Simulation summary

crystal	symmetry	case	method	result
cubic SrNbO₃	-	+1.6% (111) biaxial strain, out-of-plane dimension fixed	r2SCAN	density of states within about 0.2 eV of the Fermi energy 0.253 states/eV per atom; energy relative to the unstrained structure 8.104 meV/atom; ⟨σ∥⟩ (tension positive) 6.291 GPa
YTaGa	P4/nmm	-	PBEsol	density of states within about 0.2 eV of the Fermi energy 0.755 states/eV per atom; VRH shear modulus G 41.51 GPa; polycrystalline Young's modulus (Hill) 108.7 GPa; elastic modulus C11 136.9 GPa; elastic modulus C12 115.3 GPa; elastic modulus C13 51.91 GPa
trigonal ordered TiS₁.₅Te₀.₅	P3m1, #156	P = 6 GPa	TM	density of states within about 0.2 eV of the Fermi energy 0.339 states/eV per atom
monoclinic Mo₂P₃	C2/m, #12	-	HSE06	density of states within about 0.2 eV of the Fermi energy 0.211 states/eV per atom
TaAg8	I4/mmm	-	vdW-DF-cx	density of states within about 0.2 eV of the Fermi energy 0.616 states/eV per atom
CeNiHg	P-62m	-	SG4	density of states within about 0.2 eV of the Fermi energy 1.645 states/eV per atom
Ni4Pd3	I4/mmm	on the lattice of Ni4Ag3	PBEsol	density of states within about 0.2 eV of the Fermi energy 1.571 states/eV per atom; spin polarization ratio near the Fermi energy -72.75 %; maximum local spin moment 0.787 μ_B
trigonal SnTi₃C₂Se₂	P3m1, #156	P = 2 GPa	N12	density of states within about 0.2 eV of the Fermi energy 0.398 states/eV per atom